DFT results

## a (001) superlattice of rutile TiO2 and ZrO2, 5 and 1 cation planes in turn, stress-free, space group Cmcm, the ideal rutile cell's axes a ≤ b
r2SCAN+rVV10 results
remark: this method missed its lab check; the rutile cell can't hold a distortion that may lower it; undoped rutile TiO2 comes out much too soft
soft-mode frequency along a: 143 cm-1
soft-mode frequency along b: 143 cm-1
soft-mode frequency along c: 44 cm-1
soft-mode share of the ionic permittivity along a: 0.62
soft-mode share of the ionic permittivity along b: 0.62
soft-mode share of the ionic permittivity along c: 0.81

## amorphous SiO₂ with 4.1 OH per 100 Å² of surface, reaction O-H* + AlEt3 → O-AlEt2* + C2H6 (AlEt3 = triethylaluminium) at a full inhibitor layer of (dimethylamino)trimethylsilane (bound by SiMe3(NMe2) + H* → SiC3H9* + C2H7N; 2.8 per nm²), 1.45 nm² surface unit cell
HSE06-D3(BJ)//r2SCAN+rVV10 results
remark: not checked against measurements; one patch of a glass that a learned potential made; the slab has a lower form
transition-state energy (relative to the separated reactants): 1.03 eV
activation barrier (from the adsorbed state): 1.78 eV
shift of the transition-state energy by the inhibitor (inhibited less uninhibited surface, each at its best site): 2.04 eV
reaction energy (from the separated reactants to the adsorbed products): -2.09 eV
reaction energy (from the separated reactants to the separated products): -1.94 eV

## two-step (AB) thermal ALD of Rh on single-crystal Rh(111), A = RhF₆, B = SiH₄, doses: 10 Pa for 2 s then 100 Pa for 10 s, with 5 s purges
a mean-field microkinetic model on r2SCAN+rVV10//rev-vdW-DF2 (worse than guessing on published processes) results
remark: this model missed its lab check; some by-products' volatility is assumed; saturation is unsure, as dense layers rebuild the surface; the slab's lower magnetic state isn't used; self-limited growth, with solid RhSi favoured
net Rh growth per cycle (100 °C): 3.5 atoms/nm²

## polar orthorhombic (Pca21) ZrO2 with Sn on 3.12% of the cation sites and uncompensated vacancies on 1.56% of the O sites, stress-free, one quasi-random Zr31SnO63 cell, uniform polarization reversal with oxygen crossing the cation planes, through Pbcm
r²SCAN results
remark: the same calculation in r2SCAN+rVV10 missed its lab check; real films switch at far lower fields
intrinsic coercive field from the path's steepest slope (forward): 13.5 MV/cm
intrinsic coercive field from the path's steepest slope (backward): 13.5 MV/cm

## Si(100)-(2×1), with one H on each dimer atom, reaction AcOH → C2H4O2* (in which the surface's Si-Si bond parts; AcOH = acetic acid), 1.18 nm² cell, gas at 10 Pa
transition-state theory on ωB97M-V//r2SCAN+rVV10 results
remark: r2SCAN+rVV10 missed its lab check on sticking probabilities; with estimated vibrations
log10 of the rate constant of the reaction from the adsorbed state in s⁻¹ (250 °C): -4.1

## SiCl₄ adsorbed on a freestanding MoS₂ monolayer with one S vacancy per 16 top-layer S sites, coverage 0.72 × 10¹⁴ cm⁻², molecular state
HSE06-D3//r2SCAN+rVV10 results
remark: not checked against measurements
adsorption energy (negative if bound): -0.68 eV

## amorphous mixed oxide of indium, gallium and zinc in the atomic proportions 10:1:1, O atom (neighbours In at 2.11 Å (which has 3 O), In at 2.19 Å (6 O), In at 2.21 Å (6 O), In at 2.33 Å (6 O); 3.4 Å from the defect) at an O vacancy (charge +1; the missing O was bonded to 3 In and 1 Zn; nearest metals In at 2.2 Å, In at 2.2 Å, Zn at 2.7 Å, In at 2.8 Å and Zn at 3.7 Å)
r²SCAN results
remark: a learned potential made the glass; this form is never the stable one in HSE06
net s spin on the atom (in its PAW sphere): 0.004 electrons
net p spin on the atom (in its PAW sphere): 0.050 electrons

## gas-phase dissociative ionization e⁻ + AlHMeCl → AlMeCl + H⁺ + 2 e⁻
PBE0-D3(BJ)//ωB97X-D3(BJ) results
remark: not checked against measurements
thermochemical threshold energy at 0 K: 17.00 eV

## pristine NiSi(010) in the Pnma setting with b as the smallest lattice parameter, Si atom (in SiH; bonded to H, and to 4 Ni and Si of the surface) of reacted SiH2 (split into SiH (on Ni and Si) and H (on Ni)), coverage = 0.89/nm2
PBEsol ΔSCF on r2SCAN+rVV10 geometries results
remark: not checked against measurements; the thin slab distorts; the surface is metastable, as it has a lower form; other products may be lower
core-level Si 2p3/2 binding-energy shift (relative to Si bonded to 2 H in gaseous SiH2, after adding the adsorbate-free surface's work function): -3.81 eV

## the gas-phase dissociative ionization e⁻ + Se(NEtMe)(OH) → Se(OH)⁺ + NEtMe + 2 e⁻
ωB97M-V//ωB97X-D3(BJ) results
remark: not checked against measurements
thermochemical threshold energy at 0 K: 11.32 eV

## GaInZnO₄ (R3m, rhombohedral), substitutional lithium on the indium site (LiIn)
DD-RSH-CAM results
remark: the host's gap may be too wide
transition level above valence band (+2/+1): 1.80 eV
transition level below conduction band (+2/+1): 2.67 eV
transition level above valence band (-1/-2): 2.57 eV
transition level below conduction band (-1/-2): 1.90 eV

## CH2CCH2 adsorbed on Al/Ir-terminated IrAl(110)
RPBE//rev-vdW-DF2 results
remark: the same calculation in rev-vdW-DF2 missed its lab check
adsorption energy (negative if bound): -0.81 eV
formation energy (against CH4(g) and H2(g)): 4.03 eV